We ran DFT (r2SCAN) on a neutral N vacancy in Hf2CN [R3m] (28-site supercell) and found that its mean outward displacement of first-shell atoms from the defect site is 0.024 Å and its maximum displacement of a host atom from its unrelaxed position is 0.067 Å. We ran optB88-vdW on a free-standing 2D crystal of ordered W0.2Mo0.8SSe [Cm] (2L) (remark: doubtful) and found that its VBM depth below vacuum is 5.49 eV. We ran r²SCAN+D4 on the (11-20) facet of barium bismuth oxide (BaBi2O6) [P-31m] (film thickness 8.4 Å) and found that its calculated minimum direct band gap is 1.460 eV. In experiments on bulk BaBi2O6 (P-31m), the optical gap is 2.6 eV (diffuse reflectance). We ran DFT (PBEsol) on yttrium ruthenium phosphide (YRu4P2) [P4_2/mnm] and found that its B0 is 237 GPa. We ran hybrid DFT (HSE06) on Ni substituting for Fe in FeRh3Al2 [P4/mmm] (1 in 4) and found that its DOS within ~0.4 eV of EF is 0.136 states/eV per atom, its near-EF spin polarization is 1.71 %, its total spin magnetic moment of the cell is 14.89 μB and its largest single-site spin moment (m_max) is 3.731 μB. We ran SG4 on a (10-11) film of Pt2Sn5 (about 8 Å thick, with Pb for the outermost Sn) and found that its DOS within ~0.2 eV of EF is 0.405 states/eV per atom. When a (110) film of NiCu4 (about 8 Å thick ({210} on the underlying cubic axes)) is calculated with DFT (r2SCAN), the calculated bandgap energy is 0.00 eV. We ran r²SCAN+SOC on the (010) surface of Ca2PtAu [P21/m] (8.8 Å film) (remark: doubtful) and found that its DOS within ~0.2 eV of EF is 0.427 states/eV per atom. When Hf2TiS3Se3 [R3] is calculated with PET-OMat-S+D3(BJ) (machine-learned potential), the elastic constant C44 is 16.05 GPa, the largest normal-mode wavenumber at the simulation cell's Brillouin-zone center is 322.0 cm^-1 and the Poisson's ratio (Voigt–Reuss–Hill average) is 0.222. We ran DFT (PBEsol) on Zr incorporated on the Ti sublattice (site 3 of 4) in titanium vanadium oxide (TiVO3) [P1] (1 out of 8) (remark: not the ground state; doubtful) and found that its DOS within ~0.4 eV of EF is 0.499 states/eV per atom, its near-EF spin polarization is 14.62 %, its total spin magnetic moment of the cell is 8.543 μB and its largest single-site spin moment (m_max) is 1.324 μB. We ran DFT (r2SCAN) on Ga incorporated on the Si sublattice (next to 4 C) in ordered SnSi1.5Ge1.5C [I-4m2] (1 out of 15) and found that its DOS within ~0.4 eV of EF is 0.088 states/eV per atom. When Co incorporated on the Zn sublattice (site 1 of 2) in zinc tantalum oxide (Zn3Ta2O8) [C2/c] (1 out of 6) is calculated with TASK, the total spin magnetic moment of the cell is 2.99 μB and the largest single-site spin moment (m_max) is 2.680 μB.